First-principles data

Calculations on a Cl atom (bonded to Hf, and to Zn of the surface) of intact adsorbed HfCl4 on bare amorphous InGaZnO4 (coverage 0.86 per nm²) with r2SCAN ΔSCF on r2SCAN+rVV10 geometries (remark: its lab check passed, but had no case like this; one small patch, and a learned potential made the glass) yield a core-level Cl 2p3/2 binding energy (from the vacuum level of the adsorbate-free surface, calibrated to one measured line) of 205.00 eV.
With RPBE//rev-vdW-DF2, we obtain for the elementary step H2O* + F* → HF* + OH* on Co(0001) an activation barrier from the separately adsorbed reactants of 0.28 eV.
Calculations on HfO2 in the orthorhombic Pbcn structure with 3.12% Sc and 3.12% Nb substitution on the cation sublattice (cell and ions relaxed to zero stress, single Hf30ScNbO64 SQS cell) with HSE06 on r2SCAN+rVV10 geometries (remark: not checked against measurements) yield an energy relative to the polar Pca21 phase of -10.0 meV per formula unit.
Calculations on the gas-phase reaction GeMe3 → GeMe2 + Me with PBE0-D3(BJ) (remark: a structure keeps a stray imaginary mode) yield a bond dissociation enthalpy at 298 K of 212.0 kJ/mol and a reaction entropy at 298 K and 1 bar of 152 J/(mol K).
With optB88-vdW//r2SCAN+rVV10, we obtain for the reaction MoO2Cl2 → MoOCl2* + O* at a full inhibitor layer of butanal (bound by butanal → C4H7O* + ½ H2; 5.9 per nm²), less one molecule per cell, on clean molybdenum (110) surface (A = 1.54 nm² per cell) (remark: not checked against measurements; the inhibitors move aside, over an unknown barrier) a reaction energy (from the separated reactants to the adsorbed products) of -3.04 eV.
Calculations on AlCl3 adsorbate on β-phase Si3N4(0001) with 6.0 F and 6.0 NH per nm² (molecularly adsorbed at 0.67 per nm²) with CCSD(T)-corrected RPA+rSE//r2SCAN+rVV10 (remark: not checked against measurements; counts from the monomer, though the vapour can be largely dimers) yield an adsorption energy (negative if bound) of -0.99 eV.
With scalar-relativistic r2SCAN, we obtain for a free pair of neutral argon and strontium atoms (most stable electronic state found) an energy of the next electron configuration found above the lowest (0.25 Å apart) of 0.87 eV, an energy of the next electron configuration found above the lowest (0.3 Å apart) of 0.63 eV, an energy of the next electron configuration found above the lowest (0.35 Å apart) of 0.54 eV, an energy of the next electron configuration found above the lowest (0.9 Å apart) of 0.35 eV, an energy of the next electron configuration found above the lowest (1 Å apart) of 0.32 eV and an energy of the next electron configuration found above the lowest (1.1 Å apart) of 0.06 eV.
Calculations on *SiCl3 → *SiCl2 + *Cl over Rh(111) with harmonic transition-state theory on r2SCAN+rVV10//rev-vdW-DF2 (remark: the same calculation in rev-vdW-DF2 missed its lab check on barriers; the slab's lower magnetic state isn't used) yield a log10 of the forward rate constant in s⁻¹ (200 °C) of 11.6, a log10 of the forward rate constant in s⁻¹ (300 °C) of 11.7, a log10 of the forward rate constant in s⁻¹ (400 °C) of 11.8 and a log10 of the backward rate constant in s⁻¹ (300 °C, per site at unit coverages) of 4.6.